When B4LuNb2 (space group Immm) is calculated with the Boltzmann equation for a metal (on r2SCAN's electron-phonon coupling, with PBEsol's spin-orbit correction), the mean free path of electrons at 300 K in r2SCAN, with any correction for spin-orbit coupling is 13.7 nm, the phonon-limited resistivity at 300 K is 12.39 μΩ cm, the resistivity at 300 K of a square wire 8 nm wide in r2SCAN, with any correction for spin-orbit coupling is 14.2 μΩ cm, the Drude lifetime of the electrons at 300 K in r2SCAN, with any correction for spin-orbit coupling is 19.1 fs, the ratio of the highest to the lowest resistivity by direction in r2SCAN, with any correction for spin-orbit coupling is 2.97 and the phonon-limited resistivity at 300 K along the best direction in r2SCAN, with any correction for spin-orbit coupling is 7.09 μΩ cm.